Calculations on $\mathrm{C_{N}}$ (site 2 of 4) in GaSc$_5$N$_6$ (Pmmm, No. 47) (1 in 24) with r2SCAN+D3(BJ)-ATM (remark: doubtful) yield a net spin moment of the cell of 0.371 μB and a largest spin moment on one atom of 0.128 μB.

With MGGAC, we obtain for $\mathrm{Cr_{V}}$ in V$_2$Ba$_3$O$_8$ (R$\bar{3}$m, No. 166) (1 in 4) a net spin moment of the cell of 1 μB and a largest spin moment on one atom of 0.995 μB.

With r²SCAN, we obtain for $\mathrm{Sb_{S}}$ (site 1 of 2) in ordered ZnS$_{0.5}$Te$_{0.5}$ (R3m, No. 160) (1 in 8) (remark: doubtful: the moment doesn't fit the electron count, so bands are partly filled on this k-mesh) a net spin moment of the cell of 0.555 μB and a largest spin moment on one atom of 0.071 μB.

Calculations on $\mathrm{Cr_{Bi}}$ in eulytine-type Bi$_4$Ge$_3$O$_{12}$ (1 in 8) with r²SCAN yield a net spin moment of the cell of 3 μB and a largest spin moment on one atom of 2.504 μB.